r2SCAN on r2SCAN+rVV10 geometries run on bare monoclinic HfO2(-111), F atom (bonded to 3 Hf of the surface) of reacted WF6 (split into F5W (on Hf and O) and F (on Hf)), coverage 0.76 per nm² (remark: other products may be lower) finished: initial-state Bader charge of F (no core hole) = -0.79 e, Q_Bader of F (final state, incl. core-hole charge) = -0.05 e, screening electrons gained by the adsorbate with the core hole (Bader count, which overstates charge transfer) = 0.12
r2SCAN meta-GGA run on α-Al2O3 [R-3c, rhombohedral], nearest-neighbor F_O–F_O pair, charge -2, atom: F with 3 Al at 1.78 to 2.16 Å, 1 F at 2.13 Å and 1 O at 2.27 Å, part of the defect (remark: the vacancy's electrons may be shared out unevenly) finished: ground-state partial charge on fluorine from Bader analysis = -0.94 e
r2SCAN on r2SCAN+rVV10 geometries run on dehydrated a-SiO2 (strained, exposed Si sites, 1.4 free OH nm⁻²), F atom (bonded to Si of the surface) of reacted SiF4 (split into F3Si (on O) and F (on Si)), coverage 0.69 per nm² (remark: one small patch, and a learned potential made the glass; the surface is metastable, as it has a lower form; other products may be lower) finished: initial-state Bader charge of F (no core hole) = -0.83 e, Q_Bader of F (final state, incl. core-hole charge) = 0.01 e, screening electrons gained by the adsorbate with the core hole (Bader count, which overstates charge transfer) = 0.16